First-principles data

monoclinic Cu4AuAg (C2/m), 2 + 2 superlattice by BLYP → density of states within about 0.4 eV of the Fermi level 0.273 states/eV per atom
InCrFBrCl (Pmmm), 3 + 3 superlattice by DFT (r2SCAN) → mean distance from Cl to its 2 nearest neighbours 2.596 Å